DFT-r2SCAN run on ordered Cd0.5Zn0.5Te in #115, He in an interstitial position (He_i) finished: binding energy of one added He atom = -0.39 eV, volume that one added He atom takes up = 4.0 Å³, change of the cell's net moment with one He atom added = 0.00 μB
DFT-r2SCAN run on Al1 Ca2 Pd2 in #15 finished: volume = 21.6 Å³/atom
DFT-r2SCAN run on Co4 Ir1 in #87 finished: elongation of the equilibrium shape = 1, flatness of the equilibrium shape = 1, mean surface energy of the equilibrium shape = 2.345 J/m², formation energy of a 5 nm particle = 0.242 eV per atom, sphericity of the equilibrium shape = 0.95
r²SCAN+rVV10 run on Na1 S2 Yb1(10-14) in #166 finished: work function = 5.20 eV
the study of adsorption in HSE06+D4 (starting from r²SCAN's structures) run on C2 K2 Pd1(10-10) in #164 finished: adsorption energy of H by HSE06+D4 = 0.61 eV
r²SCAN+rVV10, against HSE06's band edges run on Ge4 Se9 in #29, substitutional Ta impurity at the Se site (TaSe) finished: defect's donor level, below the conduction-band bottom = 1.42 eV, defect's acceptor level, above the valence-band top = 0.85 eV, defect's deepest level, from the nearer band edge = 0.85 eV, peak of the defect's emission = 0.80 eV, defect's classical barrier to capture = 0.22 eV
r²SCAN+rVV10 run on Co(H2PO2)Cl·H2O in #61 finished: largest atomic moment = 2.56 μB, magnetisation = 0.00 T, lead of parallel spins over the best other order = -6 meV per magnetic atom
r²SCAN+rVV10 run on Au1 Cu7 in #225 finished: density = 10.96 g/cm³, energy above competing phases = 26 meV/atom, cohesive energy = 4.09 eV/atom, states at Fermi level = 0.28 per eV per atom
GW (G0W0@r²SCAN) run on K1 Li1 O1 in #64, start: r²SCAN finished: calculated band gap = 5.20 eV
DFT-r2SCAN run on Ca1 La1 Mn1 Nb1 O6 in #7 finished: net moment = 0.00 μB/atom
r²SCAN+rVV10 run on wurtzite mercury telluride(21-30) (remark: perhaps lowered by a distortion) finished: surface energy = 0.22 J/m2
r²SCAN+rVV10 run on Ca1 Cs2 H4 in #139 finished: energy of formation = -0.48 eV/atom